Computed values

clean bixbyite In<sub>2</sub>O<sub>3</sub>(111) surface, F atom (in F5W; bonded to W; F-W 1.88 Å) of reacted WF6 (split into F5W (on In and O) and F (on In)), surface coverage 0.56 nm⁻² by PBEsol ΔSCF on r2SCAN+rVV10 geometries (remark: not checked against measurements; other products may be lower; less sure, as electrons probably drifted into a level that the hole pulls down) → core-level F 1s binding-energy shift (relative to F bonded to W in gaseous WF6) -3.07 eV
Cl/Si(111) (1 ML, one Cl on each top Si), F atom (bonded to Si of the surface; F-surface Si 1.60 Å) of reacted ClF3 (split into Cl (on Si), 2 × F (on Si) and Cl2FSi (with Cl2Si from the slab, with no bond to the surface)), surface coverage 0.87 nm⁻² by HSE06 ΔSCF on r2SCAN+rVV10 geometries (remark: not checked against measurements; other products may be lower) → core-level F 1s binding-energy shift (relative to F bonded to Cl in gaseous ClF3, a mean over 3 such atoms) -2.26 eV
bare W(110) surface, F atom (bonded to W of the surface) of reacted hexafluorobutadiene (split into 3 × F (on W) and C4F3 (on W)), surface coverage 0.88 nm⁻² by r2SCAN ΔSCF on r2SCAN+rVV10 geometries (remark: not checked against measurements; other products may be lower) → core-level F 1s binding-energy shift (relative to F bonded to C in gaseous C4F6, F-C 1.31 Å, after adding the adsorbate-free surface's work function) -6.14 eV, initial-state part of the F 1s shift (relative to F bonded to C in gaseous C4F6, F-C 1.31 Å, after adding the adsorbate-free surface's work function) -2.21 eV, final-state (screening) part of the F 1s shift (relative to F bonded to C in gaseous C4F6, F-C 1.31 Å, after adding the adsorbate-free surface's work function) -3.93 eV
O-covered Mo(110) (0.50 ML, threefold sites, 2×1), F atom (in C5HF6O2; bonded to C; one of 6 alike) of reacted hexafluoroacetylacetone (enol) (split into C5HF6O2 (on Mo) and H (on O)), surface coverage 0.89 nm⁻² by RPBE ΔSCF on r2SCAN+rVV10 geometries (remark: not checked against measurements; other products may be lower) → core-level F 1s binding-energy shift (relative to F bonded to C in gaseous Hhfac, a mean over 6 such atoms, after adding the adsorbate-free surface's work function) -2.46 eV
bare monoclinic HfO2(001), F atom (bonded to Xe) of intact adsorbed XeF2, coverage 0.95 per nm² by r2SCAN ΔSCF on r2SCAN+rVV10 geometries (remark: not checked against measurements; the surface is metastable, as it has a lower form; at best metastable, as a reacted form is lower; less sure, as electrons probably drifted into a level that the hole pulls down) → core-level F 1s binding-energy shift (relative to F bonded to Xe in gaseous XeF2) -0.79 eV, final-state (screening) part of the F 1s shift (relative to F bonded to Xe in gaseous XeF2) -2.09 eV
clean C54-TiSi<sub>2</sub>(001), F atom (bonded to C; F-C 1.34 Å; one of 2 alike) of intact adsorbed hexafluoroacetylacetone (enol), surface coverage 0.64 nm⁻² by RPBE ΔSCF on r2SCAN+rVV10 geometries (remark: not checked against measurements; the thin slab distorts; the surface is metastable, as it has a lower form) → core-level F 1s binding-energy shift (relative to F bonded to C in gaseous Hhfac, a mean over 3 such atoms, after adding the adsorbate-free surface's work function) -2.05 eV
rutile titanium(IV) oxide, vacancy-F pair (VTi–FO), charge -3, atom: F with 2 Ti at 1.95 to 2.02 Å, part of the defect by PBEsol ΔSCF on r2SCAN geometries (remark: such values missed their lab check, which had only other elements) → core-level F 1s binding-energy shift (relative to F on O's site at charge +1) -0.62 eV
clean α-Al<sub>2</sub>O<sub>3</sub>(0001), F atom (bonded to S; F-S 1.60 Å) of intact adsorbed SF4, surface coverage 0.73 nm⁻² by r2SCAN ΔSCF on r2SCAN+rVV10 geometries (remark: not checked against measurements; partly dissociated, with a bond stretched by over 18%; at best metastable, as a reacted form is lower; less sure, as electrons probably drifted into a level that the hole pulls down) → core-level F 1s binding-energy shift (relative to F bonded to S in gaseous SF4, 1.56 Å from its heavy neighbour) -2.45 eV, final-state (screening) part of the F 1s shift (relative to F bonded to S in gaseous SF4, 1.56 Å from its heavy neighbour) -1.95 eV
a-SiO<sub>2</sub> carrying 2.1 trimethylsilyloxy groups and 2.1 OH per square nanometre, F atom (bonded to Hf; one of 4 alike) of intact adsorbed HfF4, surface coverage 0.69 nm⁻² by PBEsol ΔSCF on r2SCAN+rVV10 geometries (remark: not checked against measurements; one small patch, and a learned potential made the glass; the surface is metastable, as it has a lower form) → core-level F 1s binding-energy shift (relative to F bonded to Hf in gaseous HfF4) -3.05 eV
bare, unpassivated NiSi(010) (space group No. 62, Pnma setting, b shortest), F atom (bonded to Si of the surface; one of 2 alike) of reacted SF4 (split into F2S (on Ni) and 2 × F (on Si)), surface coverage 0.89 nm⁻² by PBEsol ΔSCF on r2SCAN+rVV10 geometries (remark: not checked against measurements; the thin slab distorts; the surface is metastable, as it has a lower form; other products may be lower) → core-level F 1s binding-energy shift (relative to F bonded to S in gaseous SF4, a mean over 4 such atoms, after adding the adsorbate-free surface's work function) -4.14 eV
wurtzite beryllium monoxide in P6<sub>3</sub>mc, hexagonal, Li-F pair (LiBe–FO), charge 0, atom: F with 3 Be at 1.74 to 1.78 Å and 1 Li at 1.85 Å, part of the defect by PBEsol ΔSCF on r2SCAN geometries (remark: such values missed their lab check, which had only other elements) → core-level F 1s binding-energy shift (relative to F on O's site at charge +1) -0.60 eV
hydroxylated MgO(111), with 13.1 bridging OH per nm², F atom (bonded to W; one of 6 alike) of intact adsorbed WF6, coverage 1.09 per nm² by r2SCAN ΔSCF on r2SCAN+rVV10 geometries (remark: not checked against measurements; at best metastable, as a reacted form is lower; a bond of the surface opens; less sure, as electrons probably drifted into a level that the hole pulls down) → core-level F 1s binding-energy shift (relative to F bonded to W in gaseous WF6) -6.15 eV, final-state (screening) part of the F 1s shift (relative to F bonded to W in gaseous WF6) -1.19 eV
a-InGaZnO<sub>4</sub> (6.9 OH/nm²), F atom (in F4W; bonded to W) of the adsorbed product of the step O-H* + O-WF5* → (O)2WF4* + HF (earlier: WF6 binds at O-H and loses F as HF), surface coverage 0.86 nm⁻² by PBEsol ΔSCF on r2SCAN+rVV10 geometries (remark: not checked against measurements; one small patch, and a learned potential made the glass; the surface is metastable, as it has a lower form; the product may have lower forms; less sure, as electrons probably drifted into a level that the hole pulls down) → core-level F 1s binding-energy shift (relative to F bonded to W in gaseous WF6) -2.88 eV
4H-SiC in P63mc, F on C's site next to Ge on Si's site, 4H polytype, charge -1, on the C site with 4 Si at 1.88 to 1.90 Å and the Si site with 4 C at 1.88 to 1.89 Å, atom: F with 1 Si at 1.64 Å, part of the defect by r2SCAN ΔSCF (remark: such values missed their lab check, which had only other elements) → core-level F 1s binding-energy shift (relative to F on C's site at charge +1) -1.85 eV, initial-state part of the F 1s shift (relative to F on C's site at charge +1) -1.90 eV, final-state (screening) part of the F 1s shift (relative to F on C's site at charge +1) 0.05 eV
hydroxyl-covered hexagonal La<sub>2</sub>O<sub>3</sub>(0001) bearing 10.0 OH groups per square nanometer, F atom (bonded to 3 La of the surface) of reacted ClF3 (split into ClF2 (on La) and F (on La)), surface coverage 0.83 nm⁻² by HSE06 ΔSCF on r2SCAN+rVV10 geometries (remark: not checked against measurements; one of several forms of this termination; the surface is metastable, as it has a lower form; other products may be lower; a little less sure, as it converged slowly) → core-level F 1s binding-energy shift (relative to F bonded to Cl in gaseous ClF3, a mean over 3 such atoms) -5.71 eV
monoclinic zirconium(IV) oxide, Ga-F pair (GaZr–FO), charge 0, on the O site with 3 Zr at 2.05 to 2.16 Å, atom: F with 2 Zr at 2.19 to 2.26 Å, 1 Ga at 2.32 Å and 5 O at 2.59 to 2.80 Å, part of the defect by HSE06 ΔSCF on r2SCAN geometries (remark: such values missed their lab check, which had only other elements) → core-level F 1s binding-energy shift (relative to F on O's site at charge +1) -1.02 eV